DFT results

[the study of doping limits (r2SCAN, against HSE06's band edges)] Zn2SiO4 (space group I-42d): n-type doping limit below the conduction-band bottom = -0.53 eV, p-type doping limit above the valence-band top = 1.03 eV
[the study of doping limits (r2SCAN+rVV10, against HSE06's band edges)] zincblende MgTe: n-type doping limit below the conduction-band bottom = -0.04 eV, p-type doping limit above the valence-band top = 0.31 eV
[the study of doping limits (r2SCAN, against HSE06's band edges)] BaHfN2 (space group P4/nmm): n-type doping limit below the conduction-band bottom = -0.84 eV, p-type doping limit above the valence-band top = 0.33 eV, higher doping limit = 0.33 eV
[the study of doping limits (r2SCAN+rVV10, against HSE06's band edges)] copper mercury indium telluride (CuHgInTe3) (space group No. 8): n-type doping limit below the conduction-band bottom = 0.13 eV, p-type doping limit above the valence-band top = -0.05 eV
[the study of doping limits (r2SCAN, against HSE06's band edges)] Co2Sn3Se3 (space group R-3): n-type doping limit below the conduction-band bottom = 0.01 eV, p-type doping limit above the valence-band top = -0.58 eV
[the study of doping limits (r2SCAN, against HSE06's band edges)] Cd2OTe (space group No. 122): n-type doping limit below the conduction-band bottom = -1.65 eV
[the study of doping limits (r2SCAN, against HSE06's band edges)] As4CdMgSi2 (space group No. 82): n-type doping limit below the conduction-band bottom = 0.30 eV, p-type doping limit above the valence-band top = -0.02 eV
[the study of doping limits (r2SCAN+rVV10, against HSE06's band edges)] potassium copper hafnium telluride (KCuHfTe3) (space group No. 11): n-type doping limit below the conduction-band bottom = -0.19 eV, p-type doping limit above the valence-band top = -0.75 eV
[the study of doping limits (r2SCAN, against HSE06's band edges)] Ag2GeMgTe4 (space group No. 121): n-type doping limit below the conduction-band bottom = 0.36 eV, p-type doping limit above the valence-band top = 0.01 eV
[the study of doping limits (r2SCAN+rVV10, against HSE06's band edges)] NaSbTe2 (space group No. 166): n-type doping limit below the conduction-band bottom = 0.48 eV, p-type doping limit above the valence-band top = 0.25 eV
[the study of doping limits (r2SCAN+rVV10, against HSE06's band edges)] Cu2Se2SnTe2Zn (space group No. 5): n-type doping limit below the conduction-band bottom = 0.368 eV, p-type doping limit above the valence-band top = -0.15 eV
[the study of doping limits (r2SCAN+rVV10, against HSE06's band edges)] In2GaP3 (space group I-4m2): n-type doping limit below the conduction-band bottom = -0.46 eV, p-type doping limit above the valence-band top = -0.57 eV
[the study of doping limits (r2SCAN+rVV10, against HSE06's band edges)] C6N4 (space group No. 14): n-type doping limit below the conduction-band bottom = -1.26 eV, p-type doping limit above the valence-band top = 0.93 eV
[the study of doping limits (r2SCAN, against HSE06's band edges)] sodium gallium sulfide (Na3GaS3) (space group No. 14): n-type doping limit below the conduction-band bottom = 0.877 eV
[the study of doping limits (r2SCAN, against HSE06's band edges)] In2O5P (space group No. 2): n-type doping limit below the conduction-band bottom = -0.09 eV, p-type doping limit above the valence-band top = 1.09 eV
[the study of doping limits (r2SCAN, against HSE06's band edges)] AgP2 (space group P21/c): n-type doping limit below the conduction-band bottom = 0.41 eV, p-type doping limit above the valence-band top = -1.22 eV, lower doping limit = -1.22 eV
[the study of doping limits (r2SCAN+rVV10, against HSE06's band edges)] defect chalcopyrite Al2HgSe4 (space group No. 82): n-type doping limit below the conduction-band bottom = 0.20 eV, p-type doping limit above the valence-band top = 0.75 eV
[the study of doping limits (r2SCAN+rVV10, against HSE06's band edges)] Tl2Cu2SnTe4 (space group Fmm2): n-type doping limit below the conduction-band bottom = 0.178 eV, p-type doping limit above the valence-band top = 0.31 eV
[the study of doping limits (r2SCAN, against HSE06's band edges)] Ga2PSb (space group No. 122): n-type doping limit below the conduction-band bottom = 0.07 eV, p-type doping limit above the valence-band top = -0.76 eV, higher doping limit = 0.07 eV
[the study of doping limits (r2SCAN+rVV10, against HSE06's band edges)] Cu2Se3Si (space group No. 9): n-type doping limit below the conduction-band bottom = 0.87 eV, p-type doping limit above the valence-band top = -0.58 eV
[the study of doping limits (r2SCAN, against HSE06's band edges)] Cu3OPSe3 (space group No. 8): n-type doping limit below the conduction-band bottom = 1.21 eV
[the study of doping limits (r2SCAN, against HSE06's band edges)] strontium yttrium gallium oxide (SrYGa3O7) (space group No. 35): n-type doping limit below the conduction-band bottom = 1.39 eV
[the study of doping limits (r2SCAN+rVV10, against HSE06's band edges)] Ga2AlAsTe3 (space group Cm): n-type doping limit below the conduction-band bottom = 0.232 eV
[the study of doping limits (r2SCAN, against HSE06's band edges)] AlP3Si (space group No. 62): n-type doping limit below the conduction-band bottom = -0.332 eV, p-type doping limit above the valence-band top = -0.13 eV